DFT results

r²SCAN+rVV10 gives orthorhombic FrYbCoSe3 [Cmcm, No. 63] an Yb 5d PDOS per atom integrated over occupied states of 2.0, an Yb 4f PDOS per atom integrated over occupied states of 13.4, an E_F-referenced center of mass of the occupied Yb 4f partial DOS of -1.32 eV, a Co 3d PDOS per atom integrated over occupied states of 7.4, an E_F-referenced center of mass of the occupied Co 3d partial DOS of -2.56 eV and a Se 4p PDOS per atom integrated over occupied states of 4.8.

r²SCAN+rVV10 predicts that FeNbTe3 [P21/m] has a Te 5p PDOS per atom integrated over occupied states of 4.3 and a DOS-weighted average of E − E_VBM over occupied Te 5p states of -2.99 eV.